DFT results

Q: What does GGA-PBEsol give for a neutral interstitial carbon atom (C_i) in BGe2Ru2Sr (space group P4/mmm) (24-atom cell, from the pure elements)?
A: The defect formation enthalpy ΔH_f is 1.9 eV.

Task: estimate the GGA-PBEsol result for a neutral Ga vacancy in Na2Ga2GeS6 (space group Fdd2) (44-atom cell, from the pure elements).
Answer: defect formation enthalpy ΔH_f 3.9 eV